{"compound": "C16H11N3", "space_group": "P-1", "system": "under 1 GPa pressure", "method": "M08-SO", "calculated band gap [eV]": 4.69}
{"compound": "Pb7SnSe8", "space_group": "Fm-3m", "system": "-1% biaxial strain parallel to (001)", "method": "r²SCAN-L", "energy relative to the unstrained cell [meV/atom]": 2.617, "mean in-plane stress, positive in tension [GPa]": -1.437}
{"compound": "Ca2La3YO8", "space_group": "Amm2", "method": "DFT-PBEsol", "volume [Å³ per atom]": 15.5}
{"compound": "RbInI4O12", "space_group": "C2", "system": "(001)-plane biaxial strain: +1%, cell clamped out of plane", "method": "DFT-PBEsol", "energy relative to the unstrained cell [meV/atom]": 0.217, "mean in-plane stress, positive in tension [GPa]": 0.518}
{"compound": "K3In2Br5", "space_group": "I4/mmm", "system": "-1.2% biaxial strain parallel to (100)", "method": "DFT (r2SCAN)", "lattice constant c [Å]": 32.68, "density [g/cm³]": 3.471, "mean distance to the nearest neighbour [Å]": 3.261, "shortest distance from In to its first shell of neighbours [Å]": 3.266, "longest distance from In to its first shell of neighbours [Å]": 3.306, "strain normal to the (100) plane [%]": 1.130}
{"compound": "Cu2Nb2O7", "space_group": "C2/m", "method": "DFT-PBEsol", "volume [Å³ per atom]": 13.3}
{"compound": "CdSnZn2Te4", "space_group": "Fmm2", "method": "SevenNet-l3i5 (machine-learned potential)", "energy relative to the I-4 order [meV/atom]": 8.412}
{"compound": "MoPdSe4", "space_group": "P21/c", "method": "DFT (r2SCAN)", "density of states within about 0.4 eV of the Fermi level [states/eV per atom]": 0.569, "shear modulus (Hill average) [GPa]": 53.92, "Young's modulus (Hill average) [GPa]": 138.4, "Poisson's ratio (Hill average)": 0.284, "longitudinal speed of sound in a polycrystal [km/s]": 4.945, "transverse speed of sound in a polycrystal [km/s]": 2.717}
{"compound": "AuPd2AgSn2", "space_group": "P3m1", "method": "hybrid DFT (HSE06)", "formation energy [eV per atom]": -0.33}
{"compound": "YCuC", "space_group": "P42/mmc", "method": "hybrid DFT (HSE06)", "remark": "without LO-TO splitting", "highest zone-center phonon [cm⁻¹]": 705}
{"compound": "In3Se4", "space_group": "R-3m", "system": "at 1 GPa", "method": "DFT (r2SCAN)", "density of states within about 0.2 eV of the Fermi level [states/eV per atom]": 0.153}
{"compound": "Rb2NaFeBr6", "space_group": "Fm-3m", "method": "M06-SX", "remark": "not the ground state; doubtful", "hole mass (harmonic mean over directions) [m_e]": 1.115}
{"compound": "Ba2MoAgO6", "space_group": "C2/m", "method": "DFT (LDA)", "remark": "doubtful: it includes the strain energy of another functional's geometry", "formation energy [eV per atom]": -2.37}
{"compound": "InAl2N2As", "space_group": "P3m1", "method": "PET-OMAD-S (machine-learned potential)", "formation energy [eV per atom]": -0.37}
{"compound": "Nb3Au2", "space_group": "I4/mmm", "system": "+3% uniaxial strain along [001], other dimensions held", "method": "AM05", "density of states within about 0.2 eV of the Fermi level [states/eV per atom]": 0.727}
{"compound": "CdPb4S3Se2", "space_group": "I4/mmm", "method": "hybrid DFT (HSE06)", "volume [Å³ per atom]": 27.0}